First-principles data

r²SCAN with HSE06 band edges gives the diamond (001)/ZrB<sub>2</sub> interface (remark: this method failed its lab check) an n-SBH of 4.22 eV and a p-SBH of 1.08 eV.
r²SCAN+rVV10 with HSE06 band edges predicts that CaTiO<sub>3</sub> (010) with a CaCN<sub>2</sub> (01-12) overlayer has a ΔE<sub>v</sub> (CaCN<sub>2</sub> relative to CaTiO<sub>3</sub>) of 1.09 eV and a ΔE<sub>c</sub> (CaCN<sub>2</sub> relative to CaTiO<sub>3</sub>) of 2.02 eV.
r²SCAN+rVV10 with HSE06 band edges gives AlAs (110) with a MgCl<sub>2</sub> (0001) overlayer a ΔE<sub>v</sub> (MgCl<sub>2</sub> relative to AlAs) of -3.24 eV and a ΔE<sub>c</sub> (MgCl<sub>2</sub> relative to AlAs) of 1.78 eV.
a dielectric-dependent hybrid + SOC predicts that the SrTiO<sub>3</sub>/PbSnO<sub>3</sub> heterojunction, strained to KTaO<sub>3</sub> (001) has a ΔE<sub>v</sub> (SrTiO<sub>3</sub> relative to PbSnO<sub>3</sub>) of -0.215 eV, a calculated bandgap of SrTiO<sub>3</sub> of 3.371 eV and a calculated bandgap of PbSnO<sub>3</sub> of 3.183 eV.